Computed values

When Zr$_3$SiO$_8$ (I-42m) is calculated with DFT (r2SCAN), the n-type DOS effective mass is 3.5 m0, the effective density of states in the conduction band at 300 K is 1.6e+20 cm⁻³, the energy distance from the lowest conduction band to the next is 0.00 eV, the m$_h$* is 2.8 m0, the hole DOS effective mass is 4.8 m0 and the effective valence band density of states (300 K) is 2.6e+20 cm⁻³.

When the barium ytterbium zinc oxide Ba$_5$Yb$_8$Zn$_4$O$_{21}$ (I4/m) is calculated with DFT (r2SCAN), the n-type DOS effective mass is 24 m0, the effective density of states in the conduction band at 300 K is 3e+21 cm⁻³, the energy separation to the next conduction band of the same spin is 0.00 eV, the m$_h$* is 2.9 m0, the hole DOS effective mass is 3.6 m0 and the effective valence band density of states (300 K) is 1.7e+20 cm⁻³.